Computed values

AlH2(acac) adsorbed on Al/Cu-terminated θ-CuAl2(101), acac: acetylacetonate by rev-vdW-DF2 -> nearest surface Cu distance from adsorbate Al 2.48 angstrom, shortest bond from adsorbate Al to surface Al 3.05 angstrom, nearest surface Al distance from adsorbate C 2.11 angstrom, nearest surface Al distance from adsorbate O 1.92 angstrom, nearest surface Cu distance from adsorbate H 1.60 angstrom, longest carbon-carbon bond length in the adsorbate 1.52 angstrom